Computed values

1. ZnSnO2 (P4mm, #99), at 4 GPa: B3LYP calculated smallest valence-to-conduction band gap at the same k-point 2.746 eV
2. Ag2In2GeS6 (Cc), +3.38% shear strain between [010] and [001]: HSEsol calculated smallest valence-to-conduction band gap at the same k-point 1.836 eV [measured: unstrained Ag2In2GeS6 (Cc): optical gap 1.96 eV (single crystal, 300 K, at fixed absorption level 300 cm-1, optical transmission)]